Within PBEsol, In6AlP5Sb2 [R3m] (+2.4% biaxial strain in the (0001) plane, other dimensions held) is found to have a strain-induced change in total energy of 12.73 meV/atom and a direction-averaged in-plane stress σ_ip (positive for tension) of 3.002 GPa.